| compound | symmetry | case | functional | remark | isotropic ²⁹Si hyperfine coupling a [MHz] | axial ²⁹Si hyperfine coupling b (A∥ = a + 2b) [MHz] |
|---|---|---|---|---|---|---|
| diamond cubic Si | Fd-3m | N on Si's site next to interstitial O, charge 0, spin 1/2, about C1 symmetry, nucleus: Si with 4 Si at 2.35 to 2.36 Å, 3.74 Å from the atom with the most spin | PBEsol on HSE06 geometries | the isotropic part lacks core polarization | -28.2 | -3.87 |